{"formula": "subsurface interstitial Si under the stepped Rh(211) surface", "case": "1.4 Si atoms/nm², most stable site 2.15 to 4.3 Å deep", "xc": "rev-vdW-DF2", "remark": "metastable, as a structure with a displaced host atom lies over 1 eV lower", "ν_min(Si) (lowest of 3 modes, fixed host) [1/cm]": 447, "second lowest of the three Si normal-mode frequencies in a rigid host [1/cm]": 457, "highest of the three Si normal-mode frequencies in a rigid host [1/cm]": 491}